DFT results

When a single Ru adatom on 1.5% biaxially tensile-strained Au(111) is calculated with r²SCAN+rVV10, the distance to the nearest Au atom (at the easiest hop's saddle) is 2.56 Å, the height above the clean surface's outermost atom (at the easiest hop's saddle) is 1.77 Å, the Bader charge (at the easiest hop's saddle) is 0.45 e and the magnitude of its Hirshfeld spin moment (at the easiest hop's saddle) is 2.81 μB.